Calculated properties

We ran transition-state theory on HSE06-D3(BJ)//r²SCAN+rVV10 on the reaction OMe* + aniline → NHPh* + MeOH on (101) face of α-cristobalite (SiO2) bearing 4.9 OCH3 groups per square nanometer (1.63 nm² slab cell, gas phase at 10 Pa) (remark: r2SCAN+rVV10 missed its lab check on sticking probabilities) and found that its Arrhenius activation energy of the surface reaction starting from the adsorbed state at 250 °C is 1.95 eV, its log10 k_fwd (k_fwd in s⁻¹, adsorbed reactant) at 250 °C is -8.3, its log10 of the backward rate constant (s⁻¹) at 250 °C is -3.3 and its log10 of the reactive uptake coefficient at 250 °C is -20.0.